| formula | symmetry | case | functional | result |
|---|---|---|---|---|
| TiSiO4 | Cmmm | - | PET-OMAD-S+D3(BJ) (machine-learned potential) | G_VRH 140.2 GPa; Young's modulus (Voigt–Reuss–Hill average) 356.2 GPa; Poisson's ratio (Voigt–Reuss–Hill average) 0.270; v_L (polycrystal) 10.15 km s⁻¹; aggregate shear-wave velocity V_S 5.694 km s⁻¹; elastic-constant Debye temperature T_D 908.5 K |
| Cs2NaAlF6 | Fm-3m | - | B3LYP | minimum optical phonon frequency ω_min at the Γ point (imaginary modes negative) 81.89 1/cm |
| Cs2TeCl4I2 | I4/mmm, no. 139 | at 3 GPa | r2SCAN | minimum optical phonon frequency ω_min at the Γ point (imaginary modes negative) 29.35 1/cm; average high-frequency dielectric constant 4.761; zero-frequency electronic refractive index (directional average) 2.182 |
| Hf3ZrSe8 | C2/m | - | PET-OMAD-S+D3(BJ) (machine-learned potential) | average lattice thermal conductivity at 300 K 2.289 W/(m K); isotopically pure lattice thermal conductivity κ_pure at 300 K, averaged over x, y and z 2.309 W/(m K) |